Within r²SCAN, an O atom (bonded to 1 In, 1 Ga and 2 Zn; 3.12 Å from the defect) at interstitial H (charge -1; as a hydroxyl; nearest metals Zn at 2.4 Å, Zn at 2.4 Å, Zn at 2.4 Å, Zn at 2.9 Å and Zn at 3.0 Å) in InGaZnO<sub>4</sub> (amorphous) (remark: not checked against measurements; a learned potential made the glass; metals trap two of the electrons, and in HSE06 such forms are almost never as stable as charge +1; includes a lasting rearrangement of the glass; without the cell's charged background, about 0.2 eV higher per unit of positive charge; with the core hole its sign may differ) is found to have an initial-state O 1s binding-energy shift (relative to its element's mean in the defect-free film) of -0.08 eV and an initial-state O 1s binding-energy shift (relative to the same atom without the defect) of -0.54 eV.